Calculated properties

Task: estimate the binary-encounter-Bethe (BEB) theory on Hartree-Fock orbitals with an ωB97M-V threshold result for gaseous Zn(OiPr) (name: isopropoxozinc) (remark: not checked against measurements).
Answer: peak electron-impact TICS 12.3 Å² and electron energy at the peak of the ionisation cross section 81 eV

Task: estimate the binary-encounter-Bethe (BEB) theory on Hartree-Fock orbitals with an ωB97M-V threshold result for gaseous CuCl(NH2) (name: amidochlorocopper) (remark: not checked against measurements; its ionization threshold is unsure; Hartree-Fock's electronic state may differ from DFT's).
Answer: peak electron-impact TICS 8.58 Å² and electron energy at the peak of the ionisation cross section 88 eV

Task: estimate the binary-encounter-Bethe (BEB) theory on Hartree-Fock orbitals with an ωB97M-V threshold result for gaseous CClBrI (name: bromochloroiodomethyl radical) (remark: not checked against measurements).
Answer: peak electron-impact TICS 13.6 Å² and electron energy at the peak of the ionisation cross section 64 eV

Q: What does binary-encounter-Bethe (BEB) theory on Hartree-Fock orbitals with an ωB97M-V threshold give for gaseous Pt(CO)4 (name: tetracarbonylplatinum) (remark: not checked against measurements; Hartree-Fock's electronic state may differ from DFT's)?
A: The peak electron-impact TICS is 15.8 Å² and the electron energy at the peak of the ionisation cross section is 92 eV.

Task: estimate the binary-encounter-Bethe (BEB) theory on Hartree-Fock orbitals with an ωB97M-V threshold result for gaseous YCl2(NEtMe) (name: dichloro(ethylmethylamido)yttrium) (remark: not checked against measurements; Hartree-Fock's electronic state may differ from DFT's).
Answer: peak electron-impact TICS 20.4 Å² and electron energy at the peak of the ionisation cross section 73 eV

Q: What does binary-encounter-Bethe (BEB) theory on Hartree-Fock orbitals with an ωB97M-V threshold give for gaseous GeCl4(NH3) (name: amminetetrachlorogermanium) (remark: not checked against measurements)?
A: The peak electron-impact TICS is 18.0 Å² and the electron energy at the peak of the ionisation cross section is 71 eV.

Task: estimate the binary-encounter-Bethe (BEB) theory on Hartree-Fock orbitals with an ωB97M-V threshold result for gaseous ReO3Me (name: methyltrioxorhenium) (remark: not checked against measurements; Hartree-Fock's electronic state may differ from DFT's).
Answer: peak electron-impact TICS 9.94 Å² and electron energy at the peak of the ionisation cross section 95 eV

Task: estimate the binary-encounter-Bethe (BEB) theory on Hartree-Fock orbitals with an ωB97M-V threshold result for gaseous AlF3(PMe3) (name: trifluoro(trimethylphosphine)aluminium) (remark: not checked against measurements).
Answer: peak electron-impact TICS 15.4 Å² and electron energy at the peak of the ionisation cross section 89 eV

Task: estimate the binary-encounter-Bethe (BEB) theory on Hartree-Fock orbitals with an ωB97M-V threshold result for gaseous NHtBu (name: tert-butylaminyl radical) (remark: its ionization threshold is unsure).
Answer: peak electron-impact TICS 12.3 Å²

Q: What does binary-encounter-Bethe (BEB) theory on Hartree-Fock orbitals with an ωB97M-V threshold give for gaseous PdF3 (name: palladium trifluoride) (remark: not checked against measurements; its ionization threshold is unsure; Hartree-Fock's electronic state may differ from DFT's)?
A: The peak electron-impact TICS is 6.80 Å² and the electron energy at the peak of the ionisation cross section is 120 eV.

Q: What does binary-encounter-Bethe (BEB) theory on Hartree-Fock orbitals with an ωB97M-V threshold give for gaseous Cu(CO)3 (name: tricarbonylcopper) (remark: not checked against measurements; Hartree-Fock's electronic state may differ from DFT's)?
A: The peak electron-impact TICS is 10.4 Å² and the electron energy at the peak of the ionisation cross section is 103 eV.

Task: estimate the binary-encounter-Bethe (BEB) theory on Hartree-Fock orbitals with an ωB97M-V threshold result for gaseous Ni(CO)3(SMe2) (name: tricarbonyl(dimethyl sulfide)nickel) (remark: not checked against measurements; its ionization threshold is unsure; Hartree-Fock's electronic state may differ from DFT's).
Answer: peak electron-impact TICS 19.0 Å² and electron energy at the peak of the ionisation cross section 96 eV

Q: What does binary-encounter-Bethe (BEB) theory on Hartree-Fock orbitals with an ωB97M-V threshold give for gaseous RhMe(CO)2 (name: dicarbonyl(methyl)rhodium) (remark: not checked against measurements; Hartree-Fock's electronic state may differ from DFT's)?
A: The peak electron-impact TICS is 13.7 Å² and the electron energy at the peak of the ionisation cross section is 86 eV.

Task: estimate the binary-encounter-Bethe (BEB) theory on Hartree-Fock orbitals with an ωB97M-V threshold result for gaseous HfCl3(OH) (name: trichloro(hydroxo)hafnium) (remark: not checked against measurements; Hartree-Fock's electronic state may differ from DFT's).
Answer: peak electron-impact TICS 14.0 Å² and electron energy at the peak of the ionisation cross section 76 eV

Q: What does binary-encounter-Bethe (BEB) theory on Hartree-Fock orbitals with an ωB97M-V threshold give for gaseous Cd(OH)2 (name: dihydroxocadmium) (remark: not checked against measurements)?
A: The peak electron-impact TICS is 7.99 Å² and the electron energy at the peak of the ionisation cross section is 96 eV.

Task: estimate the binary-encounter-Bethe (BEB) theory on Hartree-Fock orbitals with an ωB97M-V threshold result for gaseous W(O)Me (name: methyloxotungsten) (remark: not checked against measurements; Hartree-Fock's electronic state may differ from DFT's).
Answer: peak electron-impact TICS 9.18 Å² and electron energy at the peak of the ionisation cross section 76 eV

Q: What does binary-encounter-Bethe (BEB) theory on Hartree-Fock orbitals with an ωB97M-V threshold give for gaseous Ru(CO)4(thf) (name: tetracarbonyl(tetrahydrofuran)ruthenium) (remark: not checked against measurements; Hartree-Fock's electronic state may differ from DFT's)?
A: The peak electron-impact TICS is 26.0 Å² and the electron energy at the peak of the ionisation cross section is 88 eV.

Q: What does binary-encounter-Bethe (BEB) theory on Hartree-Fock orbitals with an ωB97M-V threshold give for gaseous SnMe3Et (name: ethyltrimethyltin) (remark: not checked against measurements)?
A: The peak electron-impact TICS is 18.6 Å² and the electron energy at the peak of the ionisation cross section is 70 eV.

Task: estimate the binary-encounter-Bethe (BEB) theory on Hartree-Fock orbitals with an ωB97M-V threshold result for gaseous FeCl2(CO)2 (name: dicarbonyldichloroiron) (remark: not checked against measurements; Hartree-Fock's electronic state may differ from DFT's).
Answer: peak electron-impact TICS 14.1 Å² and electron energy at the peak of the ionisation cross section 82 eV

Q: What does binary-encounter-Bethe (BEB) theory on Hartree-Fock orbitals with an ωB97M-V threshold give for gaseous NClBr2 (name: dibromochloroamine) (remark: not checked against measurements)?
A: The peak electron-impact TICS is 12.3 Å² and the electron energy at the peak of the ionisation cross section is 69 eV.

Task: estimate the binary-encounter-Bethe (BEB) theory on Hartree-Fock orbitals with an ωB97M-V threshold result for gaseous SnF4(NHMe2) (name: (dimethylamine)tetrafluorotin) (remark: not checked against measurements).
Answer: peak electron-impact TICS 13.2 Å² and electron energy at the peak of the ionisation cross section 101 eV

Task: estimate the binary-encounter-Bethe (BEB) theory on Hartree-Fock orbitals with an ωB97M-V threshold result for gaseous ZnEt2(AsH3) (name: (arsine)diethylzinc) (remark: not checked against measurements).
Answer: peak electron-impact TICS 19.5 Å² and electron energy at the peak of the ionisation cross section 70 eV

Task: estimate the binary-encounter-Bethe (BEB) theory on Hartree-Fock orbitals with an ωB97M-V threshold result for gaseous SeMe(SMe) (name: (methanethiolato)(methyl)selenium) (remark: not checked against measurements).
Answer: peak electron-impact TICS 13.8 Å² and electron energy at the peak of the ionisation cross section 64 eV

Task: estimate the binary-encounter-Bethe (BEB) theory on Hartree-Fock orbitals with an ωB97M-V threshold result for gaseous P(NH2)2 (name: diamidophosphorus) (remark: not checked against measurements).
Answer: peak electron-impact TICS 8.83 Å² and electron energy at the peak of the ionisation cross section 70 eV

Q: What does binary-encounter-Bethe (BEB) theory on Hartree-Fock orbitals with an ωB97M-V threshold give for gaseous SeO2Cl (name: chlorodioxoselenium) (remark: not checked against measurements; its ionization threshold is unsure)?
A: The peak electron-impact TICS is 8.19 Å² and the electron energy at the peak of the ionisation cross section is 86 eV.

Task: estimate the binary-encounter-Bethe (BEB) theory on Hartree-Fock orbitals with an ωB97M-V threshold result for gaseous Zn(SiH3)2 (name: bis(silyl)zinc) (remark: not checked against measurements).
Answer: peak electron-impact TICS 12.1 Å² and electron energy at the peak of the ionisation cross section 60 eV

Q: What does binary-encounter-Bethe (BEB) theory on Hartree-Fock orbitals with an ωB97M-V threshold give for gaseous GaH3(C2H4) (name: (ethylene)trihydridogallium) (remark: not checked against measurements)?
A: The peak electron-impact TICS is 9.49 Å² and the electron energy at the peak of the ionisation cross section is 70 eV.

Task: estimate the binary-encounter-Bethe (BEB) theory on Hartree-Fock orbitals with an ωB97M-V threshold result for gaseous CCl2 (name: dichloromethylene).
Answer: peak electron-impact TICS 7.82 Å²

Q: What does binary-encounter-Bethe (BEB) theory on Hartree-Fock orbitals with an ωB97M-V threshold give for gaseous C3H8 (name: propane) (remark: its ionization threshold is unsure)?
A: The peak electron-impact TICS is 8.53 Å².

Q: What does binary-encounter-Bethe (BEB) theory on Hartree-Fock orbitals with an ωB97M-V threshold give for gaseous SnH3(iPr) (name: trihydrido(isopropyl)tin) (remark: not checked against measurements)?
A: The peak electron-impact TICS is 13.3 Å² and the electron energy at the peak of the ionisation cross section is 67 eV.

Task: estimate the binary-encounter-Bethe (BEB) theory on Hartree-Fock orbitals with an ωB97M-V threshold result for gaseous TiH2 (name: titanium dihydride) (remark: not checked against measurements; Hartree-Fock's electronic state may differ from DFT's).
Answer: peak electron-impact TICS 5.47 Å² and electron energy at the peak of the ionisation cross section 59 eV

Q: What does binary-encounter-Bethe (BEB) theory on Hartree-Fock orbitals with an ωB97M-V threshold give for gaseous Y(NH2) (name: amidoyttrium) (remark: not checked against measurements; Hartree-Fock's electronic state may differ from DFT's)?
A: The peak electron-impact TICS is 9.09 Å² and the electron energy at the peak of the ionisation cross section is 48 eV.